DFT results

* dissociation of adsorbed SiH2Cl2 into adsorbed SiH2Cl and Cl on Rh(111): optB88-vdW//rev-vdW-DF2 (remark: the same calculation in rev-vdW-DF2 missed its lab check; it probably has a faster way to split; only an estimate, as no saddle converged; a reactant or product has no intact minimum) energy of the activated complex relative to the reactant in the gas phase -0.50 eV
* reaction Ru(acac)2(CO)2* → Ru(acac)2(CO)* + CO* on Ru/Si-terminated CsCl-type RuSi(110), acac: acetylacetonate: RPBE//rev-vdW-DF2 energy of the activated complex relative to the reactant in the gas phase 2.04 eV
* dissociation of adsorbed (CH3)3CNH2 into adsorbed CH3C(CH2)(CH3)NH2 and H on F-precovered Ir(111) (11.6 F atoms per nm²), slab cell with a surface area of 1.03 nm²: RPBE//rev-vdW-DF2 (remark: any barrier to entering the layer is left out) energy of the activated complex relative to the reactant in the gas phase -0.86 eV
* the reaction Cu(acac)2* → Cu(CH3C(O)CHC(CH2)O)(acac)* + H* on Al-terminated θ-CuAl2(001) precovered with 2.7 CH3CH(CH2)CH3 per nm², 1.83 nm² cell, acac: acetylacetonate: RPBE//rev-vdW-DF2 (remark: the surface itself rearranges; the search may have missed a lower arrangement of the layer) energy of the activated complex relative to the reactant in the gas phase 1.23 eV
* reaction Sc(acac)3* → Sc(CH3C(O)CHC(CH2)O)(acac)2* + H* on Al/Sc-terminated Al3Sc(111), acac: acetylacetonate: RPBE//rev-vdW-DF2 energy of the activated complex relative to the reactant in the gas phase 1.84 eV
* dissociation of adsorbed MoOCl4 into adsorbed MoOCl3 and Cl on O-precovered Mo(321) (10.8 O atoms per nm²), slab cell with a surface area of 1.11 nm²: RPBE//rev-vdW-DF2 (remark: the barrier may be too high, as the path starts above the reactants' lowest state; the layer rearranges into a higher form than its reference, and a lower one may exist) energy of the activated complex relative to the reactant in the gas phase -0.22 eV, transition-state energy relative to that on the clean surface, both referenced to the gas phase 4.37 eV
* reaction Ru(acac)3* → Ru(acac)2* + acac* on Ru(0001) precovered with 3.8 NH per nm², 1.59 nm² cell, acac: acetylacetonate: RPBE//rev-vdW-DF2 (remark: the barrier may be too high, as the path starts above the reactants' lowest state; any barrier to entering the layer is left out; DFT didn't follow the whole path) energy of the activated complex relative to the reactant in the gas phase 2.78 eV
* C2H6* → C2H5* + H* on the Si-terminated C54-TiSi2(111) surface: RPBE//rev-vdW-DF2 energy of the activated complex relative to the reactant in the gas phase 1.85 eV
* the reaction SiH3N(CH3)2* → N(CH3)2* + SiH3* on Si-terminated tetragonal MoSi2(112) precovered with 12.1 O per nm², 1.24 nm² cell: optB88-vdW//rev-vdW-DF2 (remark: the same calculation in rev-vdW-DF2 missed its lab check on clean surfaces' barriers; the layer has a lower arrangement that the search missed; the surface itself rearranges; may include a further rebuilding of the surface; any barrier to entering the layer is left out) energy of the activated complex relative to the reactant in the gas phase -0.31 eV
* Al(CH3CH(CH2)CH3)2Cl* decomposition to Al(CH3CH(CH2)CH3)2* + Cl* on the Al termination of Al3Ta(110): rev-vdW-DF2 (remark: this method missed its lab check) energy of the activated complex relative to the reactant in the gas phase -1.37 eV
* dissociation of adsorbed SiH3CH3 into adsorbed CH3 and SiH3 on the Si-terminated NiSi2(111) surface: RPBE//rev-vdW-DF2 energy of the activated complex relative to the reactant in the gas phase 1.96 eV
* dissociation of adsorbed SiCl(CH3)3 into adsorbed Si(CH3)3 and Cl on Cu(111): RPBE//rev-vdW-DF2 energy of the activated complex relative to the reactant in the gas phase 1.72 eV
* reaction Ni(tmeda)Cl2* → Ni(CH3N(CH2)CH2CH2N(CH3)CH3)Cl2* + H* on Ni/Si-terminated NiSi(111) precovered with 2.6 Si per nm², 1.54 nm² cell, tmeda: tetramethylethylenediamine: rev-vdW-DF2 (remark: this method missed its lab check on clean surfaces' barriers) energy of the activated complex relative to the reactant in the gas phase 0.07 eV
* dissociation of adsorbed Co(CH2CHCH2)(CO)3 into adsorbed Co(CO)3 and CH2CHCH2 on the Si-terminated CoSi2(111) surface: rev-vdW-DF2 (remark: this method missed its lab check; DFT didn't follow the whole path) energy of the activated complex relative to the reactant in the gas phase 0.31 eV
* the reaction SiCl4* → SiCl3* + Cl* on W(110): RPBE//rev-vdW-DF2 (remark: the saddle is mainly another motion than the bond's breaking) energy of the activated complex relative to the reactant in the gas phase 0.75 eV
* reaction Al(CH3CH(CH2)CH3)2(iPr-amd)* → Al(CH3CH(CH2)CH3)2* + iPr-amd* on Al/Co-terminated CoAl(110), iPr-amd: N,N'-diisopropylacetamidinate: RPBE//rev-vdW-DF2 energy of the activated complex relative to the reactant in the gas phase 1.92 eV